First-principles data

PBEsol gives As migration by the interstitial mechanism in alpha-Al2O3 (R-3c) (path: the lowest for long-range travel, charge -1) (remark: not checked against measurements) a migration energy of 1.26 eV, an activation volume for migration (positive when the barrier increases with pressure) of 6.2 Å³, a rate of change of the diffusion barrier with equibiaxial tensile strain in the (001) plane of 22 meV/%, a lower limit over orientations of the slope of hopping barrier versus tensile strain, uniaxial loading along [100] of -17 meV/% and a largest (most positive) strain coefficient of the migration energy among orientations, under uniaxial tension along [100] of 26 meV/%. PBEsol predicts that a single Re adatom at an A step (with a square microfacet) of Re(0001) (remark: the same calculation in r2SCAN+rVV10 missed its lab check on barriers) has a migration barrier on the upper terrace, by hopping of 0.650 eV, an edge-diffusion activation barrier at the lower step edge (hop mechanism) of 1.128 eV, a downhill hopping barrier across the step, from the upper edge of 1.572 eV, an additional step-edge barrier for hopping down, taken as descent saddle energy minus terrace saddle energy of 0.896 eV, a step-down diffusion barrier via atomic exchange, relative to the upper-edge site of 0.755 eV and an Ehrlich–Schwöbel barrier via atomic exchange (saddle-point energy at the step minus that on the terrace) of 0.080 eV. TASK on r2SCAN geometries gives SnO2 (P42/mnm) with P on 6.25% of the Sn sites (1.7×10²¹ cm⁻³) (periodic array of neutral dopants, at the undoped r2SCAN lattice, no spin-orbit coupling) (remark: not checked against measurements) a calculated undoped host band gap of 2.658 eV. optB88-vdW//rev-vdW-DF2 predicts that the reaction Ru(tmm)* + O* → Ru* + CH2C(CH2)CH2O* on Ru(0001) (tmm: trimethylenemethane) (remark: the same calculation in rev-vdW-DF2 missed its lab check; the saddle is only one stage's, and another may be higher; a much lower path may exist; DFT didn't follow the whole path) has an Ea relative to separately adsorbed reactants of 1.92 eV.